Computed values

formula; symmetry; system; theory; remark; surface energy per unit area [J m⁻²]; experiment
HfZrTi2As2; I4mm; (100) surface, 3.7 Å film; HISS; doubtful: it includes the strain energy of another functional's geometry; 2.22; -
orthorhombic CaNi₂P₄; Fddd; (0 1 0) slab, 9.2 Å thick film; HISS; doubtful: it includes the strain energy of another functional's geometry; 0.98; -
hexagonal Sc₃PtZn₃Si₂; P6̄2m; (101̄0) slab, 5.6 Å thick film; r2SCAN+SOC; doubtful: it includes the strain energy of another functional's geometry; 1.67; -
tetragonal Y₃CuZn₂; P4/mmm; (1 0 1) slab, 13.2 Å thick film; LDA; doubtful: it includes the strain energy of another functional's geometry; 1.47; -
monoclinic Y₃CoTe; P2₁/m; (0 1 0) slab, 3.9 Å thick film; HSE; doubtful: it includes the strain energy of another functional's geometry; 0.99; -
tetragonal Ti₂VFe; P4/mmm; (1 1 0) slab, 4.1 Å thick film; HSE; doubtful: it includes the strain energy of another functional's geometry; 2.36; -
monoclinic Fe₂Pt₂PdNi₂; C2/m; (0 0 1) slab, 11.7 Å thick film; r²SCAN; -; 2.11; -
cubic HfIrSn; F4̄3m; (1 1 0) slab, 4.5 Å thick film; HSE; doubtful: it includes the strain energy of another functional's geometry; 1.71; -
tetragonal RhPd₄Ni₄; I4/mmm; (1 1 0) slab, 22.4 Å thick film; MACE-MPA-0 (machine-learned potential); -; 1.60; -
orthorhombic SrAgAl₂Si; Imm2; (0 1 0) slab, 8.8 Å thick film; GGA-PBEsol; -; 0.99; -
Ir4Rh5; I4/mmm; (110) surface, 11.4 Å film; GGA-PBEsol; -; 3.23; -
Ca6AuZn5; Cmmm; (100) surface, 7.7 Å film; r²SCAN; -; 0.76; -
monoclinic ordered W₀.₆Mo₀.₄Ge₀.₄Si₁.₆; C2/m; (0 0 1) slab, 11.4 Å thick film; PET-OMAD-S (machine-learned potential); -; 2.12; -
monoclinic ZrO₂; C2/m; (0 1 0) slab, 11.8 Å thick film; r²SCAN; -; 1.44; ZrO2 (monoclinic, P21/c): mean surface energy 3.4 J/m² (surface enthalpy, anhydrous surface, averaged over facets, calorimetry on nanoparticles)
HfTiMoNi; P4mm; (110) surface, 11.2 Å film; optPBE-vdW; doubtful: it includes the strain energy of another functional's geometry; 2.15; -
monoclinic PbSeO₄; -; (0 0 1) slab, 10.5 Å thick film; mBEEF; doubtful: it includes the strain energy of another functional's geometry; 0.25; -
Y2ZrIr3; P63/mmc; (10-10) surface, 9.8 Å film; HSEsol; doubtful: it includes the strain energy of another functional's geometry; 2.05; -
Ca2Pd4InSn; P-3m1; (10-10) surface, 3.9 Å film; GGA-PBEsol; -; 1.30; -
orthorhombic Zr₂Co₂Sn; Cmmm; (1 0 0) slab, 3.9 Å thick film; r²SCAN; -; 1.86; -
cubic Cs₂CeCl₆; Fm3̄m; (1 1 1) slab, 18.3 Å thick film; r2SCAN+D4; -; 0.10; -
orthorhombic AcBr₂I; Cmcm; (1 0 0) slab, 9.6 Å thick film; MACE-MPA-0 (machine-learned potential); -; 0.25; -
orthorhombic YAlC; Cmcm; (1 1 0) slab, 9.7 Å thick film; rMS-RPBEl; doubtful: it includes the strain energy of another functional's geometry; 2.02; -
tetragonal NbCo₄Al₅; P4/mmm; (1 1 0) slab, 8.0 Å thick film; r²SCAN; -; 2.33; -
monoclinic TaMo₁₀; C2/m; (1 1 0) slab, 8.3 Å thick film; r2SCAN+SOC; doubtful: it includes the strain energy of another functional's geometry; 3.34; -